Hg4Au3AgSe3S (space group P1) by SOGGA (remark: doubtful: it includes the strain energy of another functional's geometry) -> ΔH_mix relative to AgAu3Hg4S4 (P-1) and AgAu3Hg4Se4 (P-1) 2.265 meV/atom